Computed values

rhombohedral CsLiTlBi (No. 160), Sb incorporated on the Bi sublattice, 1 of 8 replaced
functional: DSH
calculated largest spacing between adjacent energy levels near the Fermi level: 0.771 eV
calculated energy gap between occupied and unoccupied states: 0.771 eV

tetragonal Sr<sub>3</sub>CaZn<sub>2</sub> (No. 123), (110) facet, 8.2 Å thin film
functional: r2SCAN
average nearest-neighbour interatomic distance: 3.387 Å
film thickness measured between the outermost atomic centers: 5.685 Å
shortest nearest-neighbor distance: 3.181 Å